[rev-vdW-DF2] two-layer HfSSe on SnS2 heterostructure in the AbC AcB stacking, with S-Hf-Se sequence from the bottom in the top layer, stacking order: bottom → top, anions: uppercase, in-plane lattices: strained to match (remark: not checked against measurements): electrostatic potential step (vacuum above minus below) = 51.3 mV, interlayer shear mode of rigid layers = 13.5 cm-1, interlayer breathing mode of rigid layers = 30.6 cm-1
[rev-vdW-DF2] parallel bilayer of GaSe-type AlSe on ZrS2 midway between AbC AbbA and AbC BccB stacking, stacking order: bottom → top, anions: uppercase, in-plane lattices: strained to match (remark: not checked against measurements): electrostatic potential step (vacuum above minus below) = 114.9 mV